Calculated properties

We ran PBE on L11 NiCu in R-3m and found that its ⟨vF⟩ is 3.504 10⁵ m/s, its ħω_p (directional average) is 5.494 eV, its intraband plasma frequency ωp (E ∥ ab) is 5.892 eV, its ⟨ρλ⟩ (orientational average) is 6.796 10⁻¹⁶ Ω m², its resistivity–mean free path product in the basal plane is 5.720 10⁻¹⁶ Ω m² and its ρλ product along [001] is 10.89 10⁻¹⁶ Ω m².